Computed values

According to DFT (PBEsol), Ru$_{36}$Mo$_{24}$N$_{40}$ (amorphous) (melt-quench model) (remark: some light atoms bonded to each other; not fully relaxed; a learned potential made the glass) has a typical distance from Mo to the nearest atom of the same element of 2.84 Å, a typical interatomic distance from molybdenum to the closest ruthenium of 2.67 Å, a typical interatomic distance from molybdenum to the closest nitrogen of 1.98 Å, a typical distance from Ru to the nearest atom of the same element of 2.59 Å, a typical interatomic distance from ruthenium to the closest nitrogen of 1.98 Å and a typical distance from N to the nearest atom of the same element of 2.64 Å.